First-principles data

Compound & Symmetry & Method & Remark & Result \\
\hline
tetragonal CsRbSe & No. 129 & hybrid DFT (HSE06) & - & computed smallest direct band-gap energy E$_g$,dir 2.77 eV \\
orthorhombic sodamide & No. 70 & hybrid DFT (HSE06) & - & computed smallest direct band-gap energy E$_g$,dir 3.43 eV \\
monoclinic zinc phosphorus trisulfide & No. 12 & hybrid DFT (HSE06) & - & computed smallest direct band-gap energy E$_g$,dir 3.50 eV \\
ErSCl & Pmmn & hybrid DFT (HSE06) & 4f levels left out & computed smallest direct band-gap energy E$_g$,dir 3.86 eV \\
NbVS4Br4 & C2 & hybrid DFT (HSE06) & - & computed smallest direct band-gap energy E$_g$,dir 2.26 eV \\
CsHS2O7 & P-1 & hybrid DFT (HSE06) & - & computed smallest direct band-gap energy E$_g$,dir 7.49 eV \\
monoclinic In$_4$S$_4$Si & No. 9 & hybrid DFT (HSE06) & - & computed smallest direct band-gap energy E$_g$,dir 1.31 eV \\
orthorhombic F$_4$RbTl & No. 57 & hybrid DFT (HSE06) & - & computed smallest direct band-gap energy E$_g$,dir 4.64 eV; computed band gap in the presence of spin-orbit coupling 4.52 eV \\